trigonal ZrNi₈Zn₃ in P3m1, #156, V_{Zn}⁰ (next to 12 Ni and 4 Zn), pure-element reservoirs, 36-atom supercell | LDA (remark: doubtful: it includes the strain energy of another functional's geometry) | formation energy: 2.10 eV
tetragonal La₂Pt₂Au in P4/mbm, #127, Au_{La}⁰, pure-element reservoirs, 30-atom supercell | PET-OMat-S (machine-learned potential) | formation energy: 2.35 eV